DFT results

1. clean β-Ga2O3(010) slab, surface Ga atom (bonded to 5 O; 1.7 Å below the adsorbate-free surface's top heavy atom) beside reacted TaCl5 (split into Cl4Ta (on Ga and O) and Cl (on Ga)), coverage = 0.73/nm2: HSE06 ΔSCF on r²SCAN+rVV10 geometries (remark: its lab check passed, but had no case like this; the surface is metastable, as it has a lower form; other products may be lower) gallium 2p3/2 core-electron binding energy shift (ΔCEBE) from the same level in the substrate 0.44 eV